MgCd2Zn2O5 (C2221)
functional: TPSS
remark: doubtful
mh* (harmonic average over directions): 1.664 m_e

Ga2TeSe4 (I4/m)
functional: r2SCAN
mh* (harmonic average over directions): 1.021 m_e

ScHSSe (Cmc2_1)
functional: MN15-L
mh* (harmonic average over directions): 0.555 m_e
median of the energy distribution of optical transitions: 5.876 eV

BaPbHf2O6 (Pmm2), shear strain of +6.75% between the [001] and [010] directions
functional: PBEsol
remark: doubtful
mh* (harmonic average over directions): 1.610 m_e

AlB4N5 (Imm2)
functional: GFN1-xTB (tight binding)
remark: doubtful
mh* (harmonic average over directions): 1.630 m_e

Ba2AuP (R3m)
functional: HSE06
remark: doubtful
mh* (harmonic average over directions): 2.249 m_e

Ga2Al4Sb5As (Cm)
functional: r2SCAN
mh* (harmonic average over directions): 0.166 m_e

YBiO4 (I4_1/amd)
functional: r2SCAN
remark: doubtful
mh* (harmonic average over directions): 1.309 m_e

scheelite-type strontium molybdate, under 4 GPa
functional: PBEsol
remark: doubtful
mh* (harmonic average over directions): 2.325 m_e

Cs3MnO4 (I-42m)
functional: HSE06
remark: doubtful
mh* (harmonic average over directions): 3.213 m_e

indium phosphate (P6_222)
functional: TASK
remark: doubtful
mh* (harmonic average over directions): 2.678 m_e

CsRbCu4Cl4I2 (Pm)
functional: LDA
remark: doubtful
mh* (harmonic average over directions): 2.394 m_e